crystal; space group; system; theory; remark; result
lithium nickel silver oxide (Li3Ni3AgO8); R-3m, no. 166; +3% biaxial strain in the (0001) plane, other dimensions held; DFT (PBEsol); -; "degree of spin polarisation around E_F 44.24 %; maximum spin magnetic moment on a single atom 0.578 Bohr magnetons; ΔE vs. the undeformed cell 15.24 meV/atom; average in-plane normal stress (+ tensile, − compressive) 8.629 GPa"
Cu3Au-type PtNi3; -; -; r2SCAN meta-GGA; -; "degree of spin polarisation around E_F -76.81 %; maximum spin magnetic moment on a single atom 0.827 Bohr magnetons"
strontium ruthenium zirconium oxide (Sr2RuZrO6); P4/mmm, no. 123; at 8 GPa; r2SCAN meta-GGA; doubtful; "degree of spin polarisation around E_F -89.78 %; maximum spin magnetic moment on a single atom 1.467 Bohr magnetons"
hafnium niobium vanadium nitride (Hf2Nb2VN5); I4/mmm, no. 139; -; DFT (PBEsol); -; "degree of spin polarisation around E_F 14.12 %; maximum spin magnetic moment on a single atom 0.944 Bohr magnetons"